Computed values

formula  symmetry  system  theory  remark  result
body-centered cubic niobium  -  -  LDA (VWN)  -  D(E) averaged from about 0.4 eV below to about 0.4 eV above EF 1.421 states/eV per atom
trigonal Pt₂AgS₃  P3̄m1, No. 164  -  SOGGA  -  compression modulus 80 GPa
tetragonal BaNbAs  P4/nmm, No. 129  neutral As on the Nb site (AsNb), 24 atoms per supercell, pure elements as reference  HSE06  doubtful: it includes the strain energy of another functional's geometry  formation enthalpy 0.79 eV
tetragonal YPdZnGe₂  I4̄m2, No. 119  neutral Zn vacancy (VZn), 25-atom simulation cell  r2SCAN  -  avg. 1NN radial relaxation around the defect (+ outward, − inward) -0.249 Å; largest host-atom relaxation distance 0.253 Å
Ta2WMn  P4/mmm  (110) surface, 4.4 Å film  PBEsol+SOC  -  net magnetic moment μ 0.35 Bohr magnetons per atom
monoclinic SrCa₄Au₂  P2₁/m, No. 11  -  PBEsol  -  D(E) averaged from about 0.4 eV below to about 0.4 eV above EF 0.836 states/eV per atom; isotropic shear modulus μ (Hill approximation) 10.70 GPa; Hill Young's modulus EH 28.54 GPa; Poisson's ratio (Voigt–Reuss–Hill average) 0.334; speed of sound (longitudinal, polycrystalline) 2.969 km s⁻¹; transverse wave speed cT in a polycrystalline solid 1.484 km s⁻¹
A15 Ta₃Sn  -  vanadium-for-Sn substitution, 1 out of 8  r²SCAN+rVV10+SOC  -  D(E) averaged from about 0.4 eV below to about 0.4 eV above EF 0.892 states/eV per atom
hexagonal ScCuIn (101̄0)  P6̄2m, No. 189  12.7 Å thick film  r2SCAN  -  work function 3.77 eV
orthorhombic Si₃CGe₂  C222₁, No. 20  Sn-for-C substitution (SnC), 1 out of 4  r²SCAN+rVV10  -  energy of substitution 1.50 eV
CsCuF3  I4/mcm  -  HSE03  -  isotropic shear modulus μ (Hill approximation) 16.75 GPa; Hill Young's modulus EH 42.01 GPa; stiffness matrix element C11 39.91 GPa; stiffness matrix element C12 9.05 GPa; stiffness matrix element C13 19.15 GPa; stiffness matrix element C33 119.7 GPa
YAuAgIn  -  thin (110)-oriented layer, thickness ~10 Å, Pd replacing the outermost Ag atoms  HSE06  -  work function 3.55 eV
tetragonal HfTiCu₂Ge₄  P4mm, No. 99  neutral Hf vacancy (VHf), 32-atom simulation cell  r2SCAN  -  avg. 1NN radial relaxation around the defect (+ outward, − inward) -0.037 Å; largest host-atom relaxation distance 0.076 Å
scheelite calcium tungstate  -  Mn-for-Ca substitution (MnCa), 1 out of 8  r²SCAN+rVV10  -  calculated widest DOS gap near the Fermi level EF 3.651 eV; calculated HOMO-LUMO gap 3.651 eV
hexagonal NiZn₂Al₆ (101̄0)  P6̄2m, No. 189  17.9 Å thick film  r²SCAN+rVV10  -  calculated electronic band gap 0.00 eV
cubic manganese aluminum  Pm3̄m, No. 221  Hf-for-Mn substitution (HfMn), 1 out of 16  r2SCAN  doubtful  net magnetic moment of the simulation cell (spin only) 49.93 μB
monoclinic SnNi₂Se₂S  C2/m, No. 12  -  HSE06  doubtful: it relaxed to a cell whose proportions differ from the given one's by over 8%  atomic volume 19.3 Å³ per atom
tetragonal TiCoNiZn  I4̄m2, No. 119  Cu-for-Co substitution (CuCo), 1 out of 8  r2SCAN  -  cell length a 3.896 Å; c 6.394 Å; avg. dopant–NN distance (12 neighbors) 2.618 Å; relative change in volume per atom 0.679 %
orthorhombic Fe₃PtPd₂ (110)  Pmmm, No. 47  8.7 Å thick film  EAM (force field)  -  surface energy γ 1.84 J m⁻²
rhombohedral SmCsSe₂  R3̄m, No. 166  -  PBEsol  -  cell length a 4.322 Å; c 24.51 Å; volumetric mass density 5.543 g/cm3; average nearest-neighbor distance 3.087 Å; mean Cs–neighbor distance (6 nearest neighbors) 3.574 Å
Cd8Hg2TeS3Se6  Pm  -  Stillinger-Weber (force field)  -  atomic volume 27.5 Å³ per atom
orthorhombic HfTi₅Ga₆ (001)  Immm, No. 71  6.0 Å thick film  r2SCAN  -  surface energy γ 1.67 J m⁻²
cubic MgRuNiGa  F4̄3m, No. 216  neutral Ni on the Ru site (NiRu), 32 atoms per supercell, pure elements as reference  MACE-MPA-0 (machine-learned potential)  -  formation enthalpy -0.33 eV
rhombohedral NaZr₂AsTe₂  R3̄m, No. 166  Hf-for-Zr substitution (HfZr), 1 out of 8  r2SCAN  -  D(E) averaged from about 0.4 eV below to about 0.4 eV above EF 0.292 states/eV per atom
β-lithium phosphate  Pmn2₁, No. 31  N-for-O substitution (NO) (site 3 of 3), 1 out of 16  r2SCAN  -  net magnetic moment of the simulation cell (spin only) 1 μB; largest local magnetic moment (spin contribution) 0.562 μB